| Compound | Symmetry | Case | Method | Remark | Average outward displacement of the defect's nearest neighbors [Å] | Maximum host-atom displacement [Å] |
|---|---|---|---|---|---|---|
| Ge3Si5 | P3m1 | neutral Si vacancy (site 5 of 5), 32-atom cell | GGA-PBEsol | - | -0.576 | 2.010 |
| BaSrTi2O6 (BST50) | P4mm, #99 | neutral titanium monovacancy (site 1 of 2), periodic cell with 30 atoms | GGA-PBEsol | - | 0.134 | 0.294 |
| CdHgTe2 | R3m, #160 | neutral mercury monovacancy (site 1 of 2), periodic cell with 32 atoms | GGA-PBEsol | - | -0.282 | 0.374 |
| C4Mo3W | Pmm2, #25 | neutral molybdenum monovacancy (site 2 of 2), periodic cell with 32 atoms | GGA-PBE | - | 0.107 | 0.116 |
| GdScFe4 | F-43m | neutral Gd-on-Sc antisite, 24-atom cell | GGA-PBEsol | not the ground state | 0.029 | 0.041 |
| FeNi2Pt | Cmmm, #65 | neutral platinum monovacancy, periodic cell with 32 atoms | GGA-PBEsol | - | -0.063 | 0.096 |
| SiO2 | I4/mcm | neutral Si vacancy, 24-atom cell | rev-vdW-DF2 | - | 0.067 | 0.076 |
| Mo2S3Se | Pmm2 | neutral S vacancy (site 2 of 3), 24-atom cell | r2SCAN+D3(BJ) | - | -0.026 | 0.049 |
| Cd2SeTe | P3m1, #156 | neutral tellurium monovacancy, biaxially strained by +1.5% in the (0001) plane, cell of 36 atoms | GGA-PBE | - | -0.338 | 0.776 |
| CGe2Si | Cm, #8 | neutral carbon monovacancy (site 1 of 2), periodic cell with 32 atoms | GGA-PBEsol | - | -0.140 | 0.276 |
| defect chalcopyrite cadmium gallium selenide | - | neutral cadmium monovacancy, biaxially strained by +3% in the (001) plane, cell of 35 atoms | GGA-PBEsol | - | -0.255 | 0.306 |
| Al5IrRh4 | P4/m, #83 | neutral rhodium monovacancy, periodic cell with 30 atoms | GGA-PBEsol | - | -0.105 | 0.111 |
| Si8Ti3Zr | Amm2, #38 | neutral silicon monovacancy (next to 2 Si, 4 Ti and 2 Zr), periodic cell with 36 atoms | r²SCAN | - | -0.063 | 0.510 |
| chalcopyrite-type zinc germanium phosphide | - | neutral antisite zinc on the germanium sublattice, periodic cell with 32 atoms | GGA-PBE | - | 0.008 | 0.061 |
| Ga3InN4 | Amm2, #38 | neutral nitrogen monovacancy (next to 3 Ga and 1 In), -0.5% biaxial strain in the (010) plane (cubic {110}), 32-atom supercell | GGA-PBE | - | -0.013 | 0.414 |
| MgNi4O5 | R-3m, #166 | neutral antisite magnesium on the nickel sublattice (site 2 of 2), periodic cell with 40 atoms | GGA-PBEsol | - | 0.010 | 0.022 |